Mg4TiN4 (space group P-43m) / PBE / ρ_calc: 2.938 g cm⁻³ / nearest-neighbor distance averaged over all atoms: 2.084 Å / lattice parameter a: 4.844 Å / avg. NN distance at the Ti site (4 neighbors): 2.058 Å
MAX-phase Zr2InN / PBEsol / ρ_calc: 7.617 g cm⁻³ / nearest-neighbor distance averaged over all atoms: 2.461 Å / lattice parameter a: 3.257 Å / unit-cell parameter c: 14.77 Å / avg. NN distance at the Zr site (3 neighbors): 2.251 Å [lab value: density = 7.53 g/cm³ (hexagonal, X-ray density), a = 3.27, c = 14.83 Å (MAX phase)]
tetragonal LaFe2Ge2 (space group I4/mmm, no. 139) / PBEsol / ρ_calc: 7.904 g cm⁻³ / nearest-neighbor distance averaged over all atoms: 2.496 Å / lattice parameter a: 4.081 Å / unit-cell parameter c: 9.988 Å / avg. NN distance at the Fe site (4 neighbors): 2.318 Å [lab value: a = 4.11, c = 10.581 Å (CeAl2Ga2 type)]
MgO (space group Pm-3n) / PBE / ρ_calc: 2.254 g cm⁻³ / nearest-neighbor distance averaged over all atoms: 1.989 Å / lattice parameter a: 5.627 Å / smallest separation between any magnesium atom and another atom: 1.989 Å [lab value: MgO (periclase, Fm-3m): density = 3.5 g/cm³]
tetragonal Sr2BiNbO6 (space group P4/mmm, no. 123) / r²SCAN / ρ_calc: 6.284 g cm⁻³ / nearest-neighbor distance averaged over all atoms: 2.226 Å / lattice parameter a: 4.237 Å / unit-cell parameter c: 8.435 Å / avg. NN distance at the Bi site (6 neighbors): 2.180 Å
tetragonal Nb2S5 (space group I4/mmm, no. 139), at 7.5 GPa / PBEsol / ρ_calc: 3.528 g cm⁻³ / nearest-neighbor distance averaged over all atoms: 2.252 Å / avg. NN distance at the S site (2 neighbors): 2.292 Å
monoclinic Ta2TiVGe4 (space group P2/m, no. 10) / PBEsol / ρ_calc: 9.252 g cm⁻³ / nearest-neighbor distance averaged over all atoms: 2.538 Å / lattice parameter a: 6.275 Å / lattice constant b: 3.624 Å / unit-cell parameter c: 6.288 Å / β (conventional cell): 109.4 deg
tetragonal BiScAl2O6 (space group I-42m, no. 121) / PBEsol / ρ_calc: 6.701 g cm⁻³ / nearest-neighbor distance averaged over all atoms: 1.965 Å / lattice parameter a: 5.190 Å / unit-cell parameter c: 7.432 Å / avg. NN distance at the Bi site (8 neighbors): 2.510 Å